Calculated properties

Measurements on TiO (NaCl type, Fm-3m) find a density of 4.93 g/cm³ (vacancies on both sublattices). Measurements on TiO (phase not stated) find a cohesive energy of 6.44 eV per atom. When TiO (titanium monoxide) [Pm3̄m, No. 221] is calculated with GGA-PBE, the D_calc is 4.69 g/cc, the energy relative to competing phases is 112 meV per atom, the cohesive energy (E_coh) is 6.65 eV per atom and the density of states at the Fermi level is 0.98 per eV per atom.
Experimentally, Zn3N2 (cubic D5_3 type, Ia-3) has a density of 6.22 g/cm³. We ran r²SCAN on Zn₃N₂ (zinc nitride) [P6/mmm, No. 191] and found that its D_calc is 2.73 g/cc and its cohesive energy (E_coh) is 2.48 eV per atom.
We ran r²SCAN on UB [Cmcm, No. 63] and found that its D_calc is 14.85 g/cc, its cohesive energy (E_coh) is 6.07 eV per atom and its density of states at the Fermi level is 0.991 per eV per atom.
When ScCrI₆ [R3, No. 146] is calculated with r2SCAN+rVV10, the D_calc is 4.94 g/cc, the energy relative to competing phases is 12 meV per atom and the cohesive energy (E_coh) is 3.11 eV per atom.
We ran GGA-PBE on La₂Tb₃Mg₃ [Pn3̄m, No. 224] and found that its D_calc is 5.66 g/cc and its density of states at the Fermi level is 1.66 per eV per atom.
We ran r2SCAN+rVV10 on Nb₄Se [P4₂/m, No. 84] and found that its D_calc is 8.12 g/cc, its energy relative to competing phases is 6 meV per atom, its cohesive energy (E_coh) is 6.33 eV per atom and its density of states at the Fermi level is 0.69 per eV per atom.
We ran r²SCAN on Ba2TbVO6 [Fm-3m] and found that its D_calc is 6.80 g/cc and its energy relative to competing phases is 103 meV per atom.
We ran GGA-PBE on Mn₂IrPd [P4/mmm, No. 123] and found that its D_calc is 12.12 g/cc, its energy relative to competing phases is 38 meV per atom, its cohesive energy (E_coh) is 4.98 eV per atom and its density of states at the Fermi level is 0.79 per eV per atom.
When SrLa₂Ti₂O₇ [I4/mmm, No. 139] is calculated with GGA-PBE, the D_calc is 5.95 g/cc, the energy relative to competing phases is 29 meV per atom, the cohesive energy (E_coh) is 6.68 eV per atom and the density of states at the Fermi level is 0.39 per eV per atom.
When Ti₄Co₃Ni₉ [P6₃/mmc, No. 194] is calculated with r²SCAN, the D_calc is 8.11 g/cc, the energy relative to competing phases is 31 meV per atom, the cohesive energy (E_coh) is 5.04 eV per atom and the density of states at the Fermi level is 0.44 per eV per atom.
Experimentally, SnSe (Pnma) has a cohesive energy of 619 kJ/mol, or 3.21 eV per atom (heats of formation). Experimentally, SnSe (orthorhombic distorted rock salt, Pnma) has a density of 6.18 g/cm³ (300 K). When NaCl-type tin selenide is calculated with GGA-PBE, the D_calc is 5.91 g/cc, the energy relative to competing phases is -122 meV per atom, the cohesive energy (E_coh) is 3.33 eV per atom and the density of states at the Fermi level is 0.01 per eV per atom.
We ran r²SCAN on Ti2Fe3Si [P63/mmc] and found that its D_calc is 6.25 g/cc, its cohesive energy (E_coh) is 5.16 eV per atom and its density of states at the Fermi level is 0.363 per eV per atom.
When Li2NiF4 (inverse spinel, Fd-3m) is measured, the density is 3.44 g/cm³. When Li₂NiF₄ (lithium tetrafluoronickelate(II)) [Imma, No. 74] is calculated with r2SCAN+U, the D_calc is 3.49 g/cc and the energy relative to competing phases is 6 meV per atom.
We ran r2SCAN+rVV10 on Cs5SbBrCl [R3m] and found that its D_calc is 3.67 g/cc, its energy relative to competing phases is 130 meV per atom, its cohesive energy (E_coh) is 2.44 eV per atom and its density of states at the Fermi level is 0.18 per eV per atom.
When Gd₂CdGe₂ [P4/mbm, No. 127] is calculated with r²SCAN, the D_calc is 8.30 g/cc, the energy relative to competing phases is -44 meV per atom, the cohesive energy (E_coh) is 4.15 eV per atom and the density of states at the Fermi level is 0.29 per eV per atom.
When FeGa₃O₆ [Cm, No. 8] is calculated with r²SCAN, the D_calc is 5.61 g/cc and the cohesive energy (E_coh) is 4.92 eV per atom.